HSE run on ZrV9Mo2Si4 in P1, far pair finished: density of electronic states g(E) within roughly 0.4 eV on either side of the Fermi level = 0.738 states/eV per atom
GGA-PBEsol run on ZnHg3S2Se2 in C2 finished: enthalpy of formation = -0.32 eV atom⁻¹
r²SCAN run on GaAl4P2Sb3 (010) in Cm, 6.2 Å film finished: ionization potential = 5.34 eV
MACE-MPA-0 (machine-learned potential) run on NiZrGeAs (100) in P4/nmm, 7.4 Å film finished: surface energy per unit area = 1.39 J/m2